| formula | case | theory | remark | result |
|---|---|---|---|---|
| (2,4-dimethylpentadienyl)(ethylcyclopentadienyl)ruthenium adsorbed on hydroxylated α-Al2O3(0001), with 15.3 bridging OH per nm² | coverage 0.73 × 10¹⁴ cm⁻², molecular state | r2SCAN+rVV10 | - | shortest nonbonded distance from adsorbate C to surface H 2.34 Å; largest change in Ru-C bond length on adsorption -0.064 Å; largest change in C-C bond length on adsorption -0.016 Å |
| CH4 on mono-H-terminated Si(100)-(2×1), both dimer atoms carrying one H each | coverage 0.85 × 10¹⁴ cm⁻², molecular state | r2SCAN+rVV10 | - | shortest nonbonded distance from adsorbate C to surface H 3.02 Å; largest change in C-H bond length on adsorption 0.002 Å |
| 2,3-dimethyl-1,3-butadiene adsorbed on α-cristobalite SiO2(101) with 4.9 single silanols per nm² | coverage 0.61 × 10¹⁴ cm⁻², molecular state | r2SCAN+rVV10 | - | shortest nonbonded distance from adsorbate C to surface H 2.15 Å |
| aniline adsorbed on TiN(111), with a full layer of NH in the places of the next N | coverage 1.08 per nm², intact | r2SCAN+rVV10 | an idealized termination | shortest nonbonded distance from adsorbate C to surface H 2.57 Å |
| pyrrole adsorbed on diamond(100)-(2×1), with one H on each dimer atom | coverage 0.99 × 10¹⁴ cm⁻², molecular state | r2SCAN+rVV10 | - | shortest nonbonded distance from adsorbate C to surface H 2.69 Å |